Formula; Space group; Theory; Alloy formation enthalpy from the P-4m2 parent compounds MgCd3S4 and MgHg3S4 [meV/atom]
MgCdHg2S4; P-4m2, #115; DFT-HSE06; 0.898